r²SCAN+rVV10 run on NiSi5P4 (I-4) finished: density = 3.02 g/cm³, energy above competing phases = 10 meV/atom, cohesive energy = 4.56 eV/atom
DFT-r2SCAN run on BaTi9C6O6 (C2/m) finished: density = 4.57 g/cm³, energy above competing phases = 25 meV/atom, cohesive energy = 6.90 eV/atom, states at Fermi level = 0.14 per eV per atom
vdW-DF-cx run on Y2Sc2O4(OH)2Se (Cmmm) finished: density = 3.97 g/cm³, energy above competing phases = 129 meV/atom
r²SCAN+rVV10 run on cubic perovskite BaNbO3 (Pm-3m) finished: density = 6.76 g/cm³, energy above competing phases = -25 meV/atom, cohesive energy = 6.70 eV/atom, states at Fermi level = 0.25 per eV per atom
DFT-r2SCAN run on Ta5Al3C (P63/mcm) finished: density = 11.95 g/cm³, energy above competing phases = 42 meV/atom, cohesive energy = 6.87 eV/atom, states at Fermi level = 0.30 per eV per atom
r²SCAN+rVV10 run on HoErOs2B4 (P21/m) finished: density = 12.94 g/cm³, energy above competing phases = 0 meV/atom, states at Fermi level = 0.35 per eV per atom
DFT-r2SCAN run on MgMoN2 (R3m) finished: density = 6.32 g/cm³, energy above competing phases = 39 meV/atom, cohesive energy = 5.26 eV/atom
DFT-r2SCAN run on RuPt4 (P4/nmm) finished: density = 19.61 g/cm³, energy above competing phases = 2 meV/atom, cohesive energy = 5.82 eV/atom, states at Fermi level = 1.38 per eV per atom
DFT-r2SCAN run on LaThPd2As2O2 (P4mm) finished: density = 8.85 g/cm³, energy above competing phases = 97 meV/atom, cohesive energy = 5.79 eV/atom, states at Fermi level = 0.59 per eV per atom
DFT-r2SCAN run on Na2Th2Ir5Si5 (P4/nmm) finished: density = 9.98 g/cm³, energy above competing phases = 8 meV/atom, cohesive energy = 6.16 eV/atom, states at Fermi level = 0.41 per eV per atom
r²SCAN+rVV10 run on zinc-blende AlAs (F-43m) finished: density = 3.72 g/cm³, energy above competing phases = -608 meV/atom, cohesive energy = 4.01 eV/atom; vs experimental value: density 3.76 g/cm³ (zincblende), cohesive energy 3.78 eV per atom (bulk 3D crystal)
DFT-r2SCAN run on Y4SbTe4 (I4/m) finished: density = 5.60 g/cm³, energy above competing phases = 77 meV/atom, cohesive energy = 4.67 eV/atom, states at Fermi level = 0.29 per eV per atom
r²SCAN+rVV10 run on 1T-HfSe2 (P-3m1) finished: density = 7.38 g/cm³, energy above competing phases = -212 meV/atom, cohesive energy = 5.58 eV/atom; vs experimental value: density 7.46 g/cm³
r²SCAN+rVV10 run on TiTa3S6 (P63/mcm) finished: density = 7.32 g/cm³, energy above competing phases = -31 meV/atom, cohesive energy = 6.27 eV/atom, states at Fermi level = 0.09 per eV per atom
DFT-r2SCAN run on NiCuGa3 (P3m1) finished: density = 7.79 g/cm³, energy above competing phases = 2 meV/atom, cohesive energy = 3.68 eV/atom, states at Fermi level = 0.19 per eV per atom
DFT-r2SCAN run on CaCd(SO4)2 (I-4m2) finished: density = 3.91 g/cm³, energy above competing phases = 29 meV/atom, cohesive energy = 4.55 eV/atom